Simulation summary

Within PBEsol ΔSCF on r²SCAN+rVV10 geometries, a surface Ti atom (bonded to 5 N, and to O of the adsorbate; 0.1 Å below the adsorbate-free surface's top heavy atom; one of 4 alike) beside intact adsorbed W(CO)6 on clean TiN(100) (coverage 0.86 per nm²) (remark: its lab check passed, but had no case like this) is found to have a Ti 2p3/2 binding energy shift relative to the substrate peak of 0.17 eV.